Calculated properties

bare β-Si3N4(10-10), etch step CH2F2(g) → CH2F (on 1 N) + F (on 1 Si), with the surface's N-Si parted (CH2F2 breaking its C-F bond), 1.32 nm² cell by HSE06-D3(BJ)//r2SCAN+rVV10 (remark: not checked against measurements) => reaction energy from separated reactants to product -4.83 eV
SiH₃Cl* scission to SiH₃* + Cl* over Ni-terminated δ-phase Ni₂Si (100) (lattice axes b < a < c) carrying 5.7 preadsorbed CO per nm², periodic surface cell of 1.05 square nanometres by optB88-vdW//rev-vdW-DF2 (remark: not checked against measurements; the layer rearranges into a higher form than its reference, and a lower one may exist; it may split as it lands) => reaction energy with each species adsorbed separately 0.04 eV
CCCHC(C)O(ads) → CHCC(ads) + CCO(ads) on η2-phase CuAl(001), Al/Cu-terminated, Miller indices referred to axes b < c < a by rev-vdW-DF2 (remark: not checked against measurements; the surface itself rearranges) => reaction energy with each species adsorbed separately 0.82 eV
O₃* decomposition to O₂* and O* on the (111) face of iridium carrying 1.9 acetylacetonate groups per square nanometer, 1.61 nm² cell, acac: acetylacetonate by rev-vdW-DF2 (remark: not checked against measurements; an adsorbed state may be short-lived; it may split as it lands) => reaction energy with each species adsorbed separately -2.33 eV
the reaction Al(CH3CH(CH2)CH3)Br2* → AlBr2* + CH3CH(CH2)CH3* on Al-terminated D023-ZrAl3(110) by r2SCAN+rVV10//rev-vdW-DF2 (remark: this method puts whole depositions too far uphill) => reaction energy with each species adsorbed separately 0.29 eV
the reaction Rh(CH2CHCHCH)(Cp)* → Rh(Cp)* + CH2CHCHCH* on Rh(100) by rev-vdW-DF2 (remark: this method puts whole depositions too far uphill; an adsorbate's ring lies on the surface, and has nearly left its metal) => reaction energy with each species adsorbed separately -0.08 eV
a-InGaZnO₄ (6.9 OH/nm²), reaction O-SnCl3* + H2O → O-SnCl2(OH)* + HCl (co-reactant's ligand exchange; following O-H* + SnCl4 → O-SnCl3* + HCl; the grafted Sn is bonded to one O and one OH of the surface), computational cell spanning 1.16 nm^2 by HSE06-D3(BJ)//r2SCAN+rVV10 (remark: not checked against measurements; one patch of a glass that a learned potential made) => overall reaction energy ΔE (isolated reactants → isolated products) 0.38 eV
SiH₃CH₃_ad → CH₃_ad + SiH₃_ad on I-precovered Mo₃Si(110) (Si-term., 5.9 I_ad/nm²), periodic surface cell of 1.35 square nanometres by RPBE//rev-vdW-DF2 (remark: not checked against measurements; an adsorbed state may be short-lived) => reaction energy with each species adsorbed separately 2.24 eV
Al(CH₃CH(CH₂)CH₃)3F → Al(CH₃CH(CH₂)CH₃)3 + F (all species adsorbed, RuAl(100), Al termination) by rev-vdW-DF2 (remark: this method puts whole depositions too far uphill) => reaction energy with each species adsorbed separately 0.35 eV
a-La₂Hf₂O₇, reaction Hf-O + H2 → Hf-H + H-O of one molecule with one Hf-O bond, for cleavage of an individual 1.98 Å Hf–O bond chosen for a low-lying transition state, target Hf bearing 6 O, departing O shared by 1 Hf and 2 La at 106° and 128° to that bond by r2SCAN on r2SCAN+rVV10 geometries (remark: the same calculation in r2SCAN+rVV10 missed its lab check on reaction energies; a learned potential made the glass; other bonds change too; the search is unsure in glasses with a metal; the attacked bond doesn't fully break; the energy may include a settling of the glass) => E(product) − E(empty glass) − E(free molecule) 0.66 eV
otherwise clean Si(001)-2×1 under +1.5% in-plane strain, reaction SiH2Cl* → SiHCl* + H* (decomposition of an adsorbed fragment; the group's H moves to a surface Si atom that is two bonds from its site) at the two atoms of one dimer (Si-SiH2Cl and Si-Cl), 2.44 nm² simulation cell by RPBE//r2SCAN+rVV10 (remark: not checked against measurements; a bare dimer is flat rather than buckled in some state; a ligand bridges two atoms, which the equation doesn't show; a state may be no true minimum; its electronic state is in doubt; on this stretched face a flat dimer may be lower; the reference surface relaxed to a lower form) => reaction energy (negative = exothermic) 0.53 eV
the reaction Ti(N(CH3)2)Cl* → Ti(N(CH3)2)* + Cl* on Si/Ti-terminated Ti5Si3(0001) by rev-vdW-DF2 (remark: this method puts whole depositions too far uphill; the program warned about an electronic state) => reaction energy with each species adsorbed separately -0.39 eV
Cl-covered Ru(10-10) (1.1 Cl atoms per nm² on the terrace), etch step *RuOCl2 + *Cl → RuOCl3(g) (the Ru is an adatom, and takes Cl from the terrace), in-plane supercell area: 0.92 nm2 by rev-vdW-DF2//r2SCAN+rVV10 (remark: not checked against measurements; its electronic state is in doubt; r2SCAN+rVV10's magnetism here may be an artefact) => reaction energy with the products still adsorbed 0.43 eV
reaction AlH(CH3)2* → Al(CH3)2* + H* on Al-terminated γ-TiAl(110) precovered with 10.2 CH3 per nm², periodic surface cell of 1.37 square nanometres by RPBE//rev-vdW-DF2 (remark: this method puts whole depositions too far uphill; the surface itself rearranges; an adsorbed state may be short-lived; it may split as it lands; a bond is so stretched that an adsorbate may be little more than its pieces; the layer rearranges into a higher form than its reference, and a lower one may exist; the layer rearranges into a lower form than its reference; the layer has a lower arrangement that the search missed; may include a further rebuilding of the surface) => reaction energy with each species adsorbed separately 1.02 eV
reaction Al(CH3CH(CH2)CH3)(EtCp)* → Al(EtCp)* + CH3CH(CH2)CH3* on Al-terminated NiAl(100) by RPBE//rev-vdW-DF2 (remark: this method puts whole depositions too far uphill; an adsorbate's ring lies on the surface, and has nearly left its metal) => reaction energy with each species adsorbed separately -0.19 eV
bare GaSb(110), etch step (*F)(*SbH)GaF2 → the surface without it + GaF3(g) (GaF3 leaving; once the site has reacted with 3 HF), 1.58 nm² cell by ωB97M-V//r2SCAN+rVV10 (remark: not checked against measurements) => reaction energy to the separated products 1.63 eV